1. τ4-Al3FeSi2 [Pbcn, #60], Ge_Al center (10-fold site), substituted fraction x = 1/12: DFT (PBEsol) (remark: doubtful) density of electronic states g(E) within roughly 0.4 eV on either side of the Fermi level 0.261 states/eV per atom
2. Pd-Ag compound PdAg8 [I4/mmm, #139], Ag_i^0 center, simulation box of 27 atoms: HISS (remark: doubtful) density of electronic states g(E) within roughly 0.4 eV on either side of the Fermi level 0.173 states/eV per atom
3. D022 Ni3V: TM density of electronic states g(E) within roughly 0.4 eV on either side of the Fermi level 0.814 states/eV per atom
4. Eu-Zn-Sn compound EuZn2Sn2 [P4/nmm, #129]: DFT (r2SCAN) density of electronic states g(E) within roughly 0.4 eV on either side of the Fermi level 0.660 states/eV per atom, spin polarization around the Fermi energy 68.85 %, maximum site-projected spin moment 6.954 μB
5. scandium nickel gallium germanide (Sc3NiGa3Ge2) [P31m, #157], Pb_Ge center, substituted fraction x = 1/6: r²SCAN+rVV10 density of electronic states g(E) within roughly 0.4 eV on either side of the Fermi level 0.462 states/eV per atom
6. Zr2Co3Si4 [Cmce]: DFT-LDA density of electronic states g(E) within roughly 0.4 eV on either side of the Fermi level 0.569 states/eV per atom
7. Au-Ag-In compound Au3Ag2In3 [C2/m, #12]: DFT (r2SCAN) density of electronic states g(E) within roughly 0.4 eV on either side of the Fermi level 0.294 states/eV per atom
8. V-phase AlSc2Si2, Tl_Al center, substituted fraction x = 1/6: HSE12 density of electronic states g(E) within roughly 0.4 eV on either side of the Fermi level 0.260 states/eV per atom
9. Mg-Zn-Ga compound Mg3Zn8Ga [Cm, #8]: mTASK density of electronic states g(E) within roughly 0.4 eV on either side of the Fermi level 0.235 states/eV per atom
10. Ti-Pt-Ni-Al compound TiPtNi3Al5 [P1, #1], V_Ni^0 center (next to 8 Al, 2 Ni and 2 Pt), simulation box of 30 atoms: BEEF-vdW density of electronic states g(E) within roughly 0.4 eV on either side of the Fermi level 0.497 states/eV per atom
11. barium bismuth oxide (Ba3Bi4O12) [Im-3, #204]: DFT (PBEsol) density of electronic states g(E) within roughly 0.4 eV on either side of the Fermi level 0.086 states/eV per atom
12. barium magnesium silicide (Ba2Mg6Si3) [P-62m, #189]: DFT-LDA density of electronic states g(E) within roughly 0.4 eV on either side of the Fermi level 0.397 states/eV per atom